Calculated properties

Ru$_{2}$Pr$_{2}$I (space group P6$_{3}$/mmc, #194); DFT (r2SCAN) (remark: 4f moments left out; the magnetic order is undecided); largest atomic moment 0.59 μB; magnetisation 0.10 T; size of the spin polarisation at Fermi level 10 %; lead of parallel spins over the best other order 1 meV per magnetic atom